First-principles data

At the optB88-vdW//r²SCAN+rVV10 level, pyrrole adsorbed on amorphous SiO2 surface bearing 4.1 OH groups per nm² (1.45 nm² cell) (remark: not checked against measurements; one patch of a glass that a learned potential made; the reference surface relaxed to a lower form; the slab has a lower form) shows a molecular E_ads, negative for exothermic adsorption of -1.03 eV.